## WMnB in Fmmm, (100) surface
r²SCAN results
surface energy per unit area: 2.84 J/m2

## lithium aluminum telluride (100) surface in Pna2₁
r²SCAN results
surface energy per unit area: 0.37 J/m2

## Mn₅SiO₁₂ (1̄11) surface in P1̄
r²SCAN+U results
surface energy per unit area: 1.31 J/m2

## BeB₄O₆(OH)₂ (201) surface in P2₁
r²SCAN results
surface energy per unit area: 0.67 J/m2

## TiVTe2 in P63/mmc, (21-30) surface
r²SCAN+rVV10 results
remark: perhaps lowered by a distortion
surface energy per unit area: 0.96 J/m2

## Li₅MgSbTe₂ (101̄3) surface in P3̄m1
r²SCAN+rVV10 results
surface energy per unit area: 0.44 J/m2

## FeCo₂B (021) surface in Pnma
r²SCAN results
surface energy per unit area: 2.74 J/m2

## Pd5Se in C2/m, (111) surface
r²SCAN results
surface energy per unit area: 0.99 J/m2

## Ag3Mn(NO3)F6 in P1, (011) surface
r²SCAN results
surface energy per unit area: 0.25 J/m2

## Fr₂SrCdAt₆ (001) surface in I4/m
r²SCAN+rVV10 results
surface energy per unit area: 0.21 J/m2

## chlorine pentafluoride (100) surface in Cmc2₁
r²SCAN results
surface energy per unit area: 0.03 J/m2

## VCrAl (101̄0) surface in P3̄m1
r²SCAN results
surface energy per unit area: 2.24 J/m2

## NaInS₂ (001) surface in P4̄m2
r²SCAN results
surface energy per unit area: 0.39 J/m2

## Ba₄TiTa₃O₁₂ (001) surface in P4/mmm
GGA-PBEsol results
surface energy per unit area: 1.23 J/m2

## Mn₂GaGe (101) surface in P4/mmm
r²SCAN results
surface energy per unit area: 1.11 J/m2

## RbBe(BF₄)F₂ (111) surface in Pm
r²SCAN results
surface energy per unit area: 0.25 J/m2